Calculated properties

amorphous SiO2 surface with an OH density of 4.1 nm⁻², reaction Mo(CO)6 → Mo(CO)5* + CO at a full inhibitor layer of butylphosphonic acid (bound by BuPO3H2 + OH* → PC4H10O3* + H2O; 3.4 per nm²), less one molecule per cell,, A = 1.45 nm², P = 10 Pa by transition-state theory on ωB97M-V//r²SCAN+rVV10 (remark: not checked against measurements; from a constrained structure, not a true saddle; one patch of a glass that a learned potential made; the slab has a lower form; with estimated vibrations) → log10 of the net turnover frequency in s⁻¹ at 150 °C, neglecting competing reactions -14.4, log10 of the net turnover frequency in s⁻¹ at 250 °C, neglecting competing reactions -11.8, log10 of the net turnover frequency in s⁻¹ at 350 °C, neglecting competing reactions -9.9